| crystal | case | theory | remark | equilibrium charge state for any Fermi level position in the Si gap [e] |
|---|---|---|---|---|
| O vacancy close to the Si(001)/Si₄O₅N₂ interface | 1.5 Å into the amorphous Si4O5N2 from interface 1, at a site bonded to 2 Si | HSE06 hybrid DFT | one site in one model; shallow levels aren't counted | 0.00 |
| Si dangling bond (backed by two Si and one O) with added F near the interface of HfO2/SiO2 on Si(001) (model 2) | 0.6 Å into the Si from interface 4, the lower (001) face of Si against SiO2 | r2SCAN meta-GGA | one site in one model; shallow levels aren't counted; a lower structure may be missing | 0.00 |
| Si dangling bond (backed by three Si) with added H near the interface of nitrided SiO2 on Si(001) | 1.4 Å into the Si from interface 1 | HSE06 hybrid DFT | one site in one model; shallow levels aren't counted; a lower structure may be missing | 0.00 |
| a Si dangling bond (backed by three Si) with Sb in place of the Si near the interface of HfO2 on Si(001) | 0.7 Å into the Si from interface 2, the lower (001) face of Si against HfO2 | HISS | one site in one model; shallow levels aren't counted | 0.00 |
| N vacancy close to the Si(001)/Si₂N₂O interface | 0.4 Å into the Si from interface 2, at a site bonded to 3 Si | HISS | one site in one model; shallow levels aren't counted | 1 |
| N dangling bond (backed by two Si) with O in place of the N near the interface of Si3N4 on Si(001) | 0.6 Å into the amorphous Si3N4 from interface 2 | r2SCAN meta-GGA | one site in one model; shallow levels aren't counted | 0.00 |
| Si dangling bond with two Si back bonds and one O back bond near the Si(001)/Al₂O₃ interface after H addition | 0.6 Å into the Si from interface 1, the upper (001) face of Si against Al2O3 | HSE06 hybrid DFT | one site in one model; shallow levels aren't counted; a lower structure may be missing | 0.00 |
| interstitial H near the interface of Hf₀.₅Zr₀.₅O₂/SiO₂ on Si(001) | 4.8 Å into the amorphous Hf0.5Zr0.5O2 from interface 2, the first interface of SiO2 with Hf0.5Zr0.5O2, bonded to 1 O at charge +1, bonded to 1 Hf + 2 Zr at charge -1 | TASK | one site in one model; shallow levels aren't counted | -1 |